Calculated properties

Within r2SCAN+rVV10, CoCp2 adsorbed on hydroxylated anatase TiO2(001), with 4.7 terminal OH per nm² (coverage 0.78 per nm², intact) (remark: the gap nearly closes, so it's sensitive to the cell and method; the real surface's reconstruction is left out) is found to have an adsorbate charge state from Bader charge analysis (net charge, electron gain negative) of 0.74 e, a vacuum energy level shift on adsorption of -2.27 eV and an unsigned net spin moment of the adsorbate by Hirshfeld population analysis of 0.22 Bohr magnetons.